Computed values

We ran HISS on an O vacancy near the interface of amorphous SiO2 on amorphous InGaZnO4 (model 2) (5.2 Å into the amorphous InGaZnO4 from interface 1, at a site bonded to 1 Ga + 1 In + 2 Zn) (remark: one site in one model; one charge is only metastable; the glass itself may hold the carrier; a nearby site is lower; a lower state of another sort isn't counted; not converged with the cell's size; a lower structure may be missing; the same calculation in HSE06 missed its lab check) and found that its (+2/+1) charge transition level above the VBM of amorphous InGaZnO4 is 3.65 eV.